formula  space group  expt.  theory  remark  result
LiGaS2  I-42d  LiGaS2 (Pna21): band gap 4.15 eV  G0W0 with the Bethe-Salpeter equation (from r²SCAN)  -  theoretical G0W0+BSE optical gap 4.73 eV; lowest direct excitonic transition energy from G₀W₀ and the Bethe–Salpeter equation 4.73 eV; theoretical Eb of the optical-gap exciton 0.24 eV
BaThO3  Imma  BaThO3 (perovskite type): density 7.68 g/cm³ (X-ray cell volume)  PBE0  -  theoretical direct gap Eg^dir 5.85 eV; calculated density 7.61 g/cm³; formation energy with respect to competing phases 18 meV per atom
cherepanovite (RhAs)  -  density 9.72 g/cm³ (cherepanovite, natural mineral with minor Ru, Pt, Ni, calculated from X-ray cell)  r²SCAN+rVV10  -  calculated density 9.56 g/cm³; formation energy with respect to competing phases 14 meV per atom; cohesion energy 4.98 eV/atom; DOS(EF) 0.42 per eV per atom
K2ScInSe4  P2/m  -  r²SCAN+rVV10  the crystal is unstable  reaction energy for loss of selenium as a solid 1.10 eV/atom
RbNaSe  P4/nmm  -  r²SCAN+rVV10  -  volume 30.4 Å³/atom
Li2Yb8O9  R-3m  -  HSE06  -  theoretical energy gap 0.69 eV
MgFeP8  P-1  -  r²SCAN+rVV10  -  formation enthalpy -0.29 eV/atom
RbVWBr6  P21/m  -  r²SCAN+U+rVV10  -  volume 31.4 Å³/atom